First-principles data

TASK run on AgInSeTe (010) [Cc, no. 9], 4.4 Å thick film finished: ionization energy = 5.83 eV
r2SCAN meta-GGA run on NaAuSe2 (010) [P21/c, no. 14], 8.4 Å thick film finished: ionization energy = 4.94 eV
HSE06 hybrid DFT run on InGaSe3 (010) [Cc, no. 9], 6.0 Å thick film finished: ionization energy = 6.47 eV
HSE06 hybrid DFT run on CaP4 (010) [P21/c, no. 14], 5.2 Å thick film finished: ionization energy = 5.50 eV
HSE06 hybrid DFT run on CdSnO3 [Pnma], (100) surface, 5.6 Å film finished: ionization energy = 6.97 eV
HISS run on MgZn2WN4 (100) [I-42m, no. 121], 4.7 Å thick film finished: ionization energy = 6.43 eV
HSE06 hybrid DFT run on alpha-OsP4 [P21/c], (010) surface, 4.7 Å film finished: ionization energy = 5.68 eV
r2SCAN meta-GGA run on NaAgN2O4 (100) [Fdd2, no. 43], 7.7 Å thick film finished: ionization energy = 5.79 eV
rVV10 run on W3Mo2S10 [Cm, no. 8], two-dimensional structure, layer count 1 finished: ionization energy = 5.95 eV
HSE06 hybrid DFT run on SnGeTe2 [Cm], (010) surface, 10.7 Å film finished: ionization energy = 4.72 eV
DFT (PBEsol) run on NaLiZnSe2 (110) [C2/m, no. 12], 3.8 Å thick film finished: ionization energy = 5.24 eV
r2SCAN+D3(BJ)-ATM run on HfP2O6F2 [P-3m1, no. 164], two-dimensional structure, 3 layers thick finished: ionization energy = 8.31 eV
r2SCAN meta-GGA run on Pb4S3Se (010) [Pmmn, no. 59], 9.0 Å thick film finished: ionization energy = 4.64 eV
HSE06 hybrid DFT run on Cd2Zn3Se5 (100) [I-4m2, no. 119], 4.1 Å thick film finished: ionization energy = 6.20 eV
HSE06 hybrid DFT run on Mg2Cd3S3Te2 (11-20) [R3m, no. 160], 6.4 Å thick film finished: ionization energy = 6.04 eV
r2SCAN meta-GGA run on orthorhombic AgInS2 (100), 14.0 Å thick film finished: ionization energy = 5.93 eV